Within DD-PBE0 on HSE06 geometries, a pair made of substitutional chlorine on the oxygen site and substitutional nitrogen on the oxygen site (ClO–NO) in α-Al2O3 in R-3c, #167 (charge +1, spin 1/2, about C1 symmetry, nucleus: Cl with 4 Al at 2.15 to 2.32 Å, part of the defect, 2.61 Å from the atom with the most spin) is found to have a quadrupole coupling eQVzz/h of ³⁵Cl of 13.8 MHz and a net spin on the atom (in its Voronoi cell) of 0.051 electrons.
Within r2SCAN on HSE06 geometries, a pair made of substitutional chlorine on the oxygen site and fluorine at an interstitial site (Cl_O–F_i) in monoclinic ZrO2 in P21/c, #14 (charge +1, spin 1/2, on the O site with 3 Zr at a mean 2.09 Å, about C1 symmetry, nucleus: Cl with 1 O at 2.21 Å, 4 Zr at 2.47 to 2.92 Å and 1 F at 2.49 Å, part of the defect, 2.21 Å from the atom with the most spin) (remark: this charge is never the stable one) is found to have a quadrupole coupling eQVzz/h of ³⁵Cl of -26.7 MHz and a net spin on the atom (in its Voronoi cell) of 0.249 electrons.